DFT results

Q: What does PBEsol give for the Mo₄Nb₃(110) surface (space group C2/m) (film 4.4 angstroms in thickness)?
A: The density of states within about 0.2 eV of the Fermi energy is 1.253 states/eV per atom.